compound & space group & case & functional & remark & result \\
\hline
tetragonal (P42/nmc) HfO2 with uncompensated vacancies on 3.12% of the O sites & - & stress-free, Hf32O62 cell & LDA & the same calculation in r2SCAN+rVV10 missed its lab check; functionals disagree widely & orientationally averaged static dielectric constant, clamped cell 59.1; smallest principal component of the clamped static dielectric tensor 18.8; intermediate principal static dielectric constant at constant strain 69.7; largest eigenvalue of the static dielectric tensor at fixed strain 88.8 \\
Lu$_{4}$B$_{3}$C$_{4}$ & P$\bar{1}$ & r2SCAN-optimized geometry with lattice parameters a < b < c & HSE06 + Boltzmann transport with a constant mean free path & the same calculation in r2SCAN missed its lab check; the mean Hall coefficient's sign depends on the scattering that is assumed; so anisotropic that a polycrystal's value can lie far from the mean & direction-averaged initial slope dρ_H/dB of the ordinary Hall resistivity at 295 K (negative if electron-like) -0.163 ×10⁻¹⁰ m³/C \\
free pair of neutral carbon and rubidium atoms & - & head-on impact, CM-frame energies, lowest electronic state obtained & scalar-relativistic ωB97M-V & not checked against measurements & distance of closest approach at 1 eV 1.813 Å; distance of closest approach at 3 eV 1.614 Å; distance of closest approach at 10 eV 1.330 Å; distance of closest approach at 30 eV 1.085 Å; distance of closest approach at 100 eV 0.832 Å; distance of closest approach at 300 eV 0.599 Å \\
a-In–Ga–Zn–O with cation ratio In:Ga:Zn = 2:2:1 & - & Ga atom (bonded to 5 O; 2.71 Å from the defect) at interstitial H (charge +1; as a hydroxyl; nearest metals Ga at 2.5 Å, Ga at 2.5 Å, In at 2.6 Å, Ga at 2.7 Å and In at 3.1 Å) & HSE06 on r2SCAN geometries & such values missed their lab check; a learned potential made the glass & ⁷¹Ga NMR quadrupolar coupling parameter C_Q 14.3 MHz \\
reaction Al(C2H5)3* → Al(C2H5)2* + C2H5* on Al/Ni-terminated NiAl(110) precovered with 5.3 C2H5 per nm² & - & simulation cell of 0.94 nm² in the surface plane & rev-vdW-DF2 & this method missed its lab check on clean surfaces' barriers; counts from the reactant's rearranged layer; the top may be too high, as its layer is in a higher form than the reactant's; it binds differently on the clean surface & change in transition-state energy from the clean surface, with both energies relative to the gas 2.13 eV \\
the reaction NiO(Cp)* → Ni(Cp)* + O* on Ni(111) & - & - & harmonic transition-state theory on r2SCAN+rVV10//rev-vdW-DF2 & the same calculation in rev-vdW-DF2 missed its lab check on barriers & log10(k$_{f}$/s⁻¹) at 200 °C 10.5; log10(k$_{f}$/s⁻¹) at 300 °C 11.1; log10(k$_{f}$/s⁻¹) at 400 °C 11.4; log10(k$_{rev}$/s⁻¹) at 300 °C, per site at unit coverages 10.3 \\
(2×1) Si(100) with one fluorine atom chemisorbed on each atom of the surface dimers & - & etch step F2(g) → F (on a further Si and a further Si) + F (on the site's neighbour Si), with the surface's Si-Si parted (the first reaction of F2 near the C-Si back bond of (*Si)2(*SiF)CF; C in place of the reacting Si atom), periodic slab with a lateral area of 1.18 nm² & transition-state theory on HSE06-D3(BJ)//r2SCAN+rVV10 & r2SCAN+rVV10 missed its lab check on barriers; another bond may react more easily & log₁₀ of the barrier-crossing rate (s⁻¹ per free site) from the gas phase at 25 °C and 1 Torr 0.0; log₁₀ of the barrier-crossing rate (s⁻¹ per free site) from the gas phase at 250 °C and 1 Torr 1.4; log₁₀ of the barrier-crossing rate (s⁻¹ per free site) from the gas phase at 600 °C and 1 Torr 2.3 \\
CF$_{3}$COOH on O-terminated TiN(111), with a full O layer occupying the next N layer's sites & - & coverage 1.08 per nm², reacted: split into C2O2F3 (on Ti) and H (on O), 1 O-H bond opened & rev-vdW-DF2 & not checked against measurements; an idealized termination; other products may be lower & E$_{ads}$ for reactive adsorption from the gas phase (negative if exothermic) -1.07 eV \\